DFT results

Within r²SCAN, tetragonal SrAg3Ge (P4/nmm) is found to have an optical reflectivity R at 450 nm of 64 %, an optical reflectivity R at 550 nm of 67 %, an optical reflectivity R at 633 nm of 61 % and an optical reflectivity R at 650 nm of 59 %. triclinic AgTiMoO6 (P1) was studied in r²SCAN, where its largest spin magnetic moment in an atom-centered sphere equals 0.40 μB. orthorhombic DyNpPo4 (Imm2) was studied in r2SCAN+rVV10, where its closest Dy–Po contact distance equals 3.13 angstrom, its distance between nearest polonium atoms equals 3.14 angstrom and its closest Np–Po contact distance equals 3.18 angstrom. tetragonal ScIr2Al (P4/mmm) was studied in r²SCAN, where its D(EF) with spin-orbit interaction equals 0.10 per eV per atom and its atomization energy per atom with SOC equals 6.14 eV/atom.